Within DFT (PBEsol), SnLaMg (I4/mmm, no. 139) is found to have a ρ × λ parallel to the c axis of 32.79 10⁻¹⁶ Ω m², a Poisson's ratio from the Hill-averaged bulk and shear moduli of 0.244, an aggregate compressional wave velocity VP of 4.226 km/s, a S-wave velocity of the polycrystalline material of 2.460 km/s and an elastic-constant Debye temperature TD of 267.9 K. BiY4AsO4 (Cmmm, no. 65) was studied in HSE12s, where its average DOS within approximately ±0.4 eV of the Fermi level equals 0.119 states/eV per atom, its Hill shear modulus equals 36.04 GPa, its Young's modulus (Voigt–Reuss–Hill average) equals 94.11 GPa, its maximum zone-centre phonon frequency ω_max of the modelled cell equals 639.7 cm-1, its Poisson's ratio from the Hill-averaged bulk and shear moduli equals 0.306 and its aggregate compressional wave velocity VP equals 4.586 km/s. Within DFT-LDA, CuScOTe (P4/nmm, no. 129) (remark: doubtful: it includes the strain energy of another functional's geometry) is found to have an E_f of -1.83 eV atom⁻¹. Within DFT-LDA, GaIn2Ni3Co3Hf3 (Imm2, no. 44) is found to have an average DOS within approximately ±0.4 eV of the Fermi level of 0.842 states/eV per atom and a largest single-site spin moment (m_max) of 0.000 Bohr magnetons. Within hybrid DFT (HSE06), Cu2InAlSe2S2 (P1) is found to have a volume of 21.7 Å^3/atom. Ti3Cu4 (I4/mmm) (-0.5% uniaxial strain along [001]) was studied in hybrid DFT (HSE06), where its calculated energy band gap equals 0.00 eV. Pb3Pt4Ti4Si (Amm2, no. 38) was studied in PET-OMAD-S (machine-learned potential) (remark: without LO-TO splitting), where its ω_max(Γ) equals 326 cm-1. Within DFT (r2SCAN), Ti2Zr2GeSi (P4mm) is found to have a volume of 18.2 Å^3/atom.